crystal & symmetry & case & theory & remark & ¹¹⁵In isotropic hyperfine constant [MHz] & axial component of the ¹¹⁵In hyperfine tensor, (A∥ − a$_{iso}$)/2 [MHz] \\
\hline
bixbyite indium sesquioxide & - & V$_\text{In}$ center, charge 0, spin 1/2, on the In site with 6 O at a mean 2.19 Å, about C2 symmetry, nucleus: In with 5 O at 2.05 to 2.21 Å, 3.16 Å from the atom with the most spin, mean of 2 alike & DFT-HSE06 & the isotropic part lacks core polarization & -7.19 & 0.36 \\
InGaZnO$_4$ (indium gallium zinc oxide) & P2/m & Ir$_\text{Ga}$ center, Ga and Zn ordered in rows, charge +3, spin 1/2, about Cs symmetry, nucleus: In with 6 O at 2.15 to 2.23 Å, 4.87 Å from the atom with the most spin & DFT-HSE06 & the isotropic part lacks core polarization & -12.8 & -0.17 \\